formula & case & method & remark & outward kinetic energy left to the HfF4 once it has escaped (estimated after a recoil of 12.23 eV) [eV] \\
\hline
rearranged form of amorphous HfO2 with F, then modified (added HF: 1.7 per nm²) & recoil ejection of HfF from the surface, kick along the outward normal to the group HfF as a whole, which has 4 Hf-F and 1 Hf-O bonds to the surface and whose Hf lies 1.84 Å below the highest atom, 1.19 nm² cell at 0 K & r2SCAN molecular dynamics & not checked against measurements; may be off, as the trajectory didn't conserve energy well; a learned potential made the glass & 0.53 \\